Simulation summary

formula	system	functional	remark	E(+7/+5) − E$_V$, with E$_V$ of amorphous In$_2$O$_3$ [eV]
substitutional N on an O site near the amorphous HfO$_2$/amorphous In$_2$O$_3$ interface	2.3 Å deep in a-In$_2$O$_3$, measured from interface 1	TASK	one site in one model; one charge is only metastable; the glass itself may hold the carrier; includes a wider rearrangement of the stack; an unsure charge correction; its depth differs with its charge; the same calculation in HSE06 missed its lab check	-0.09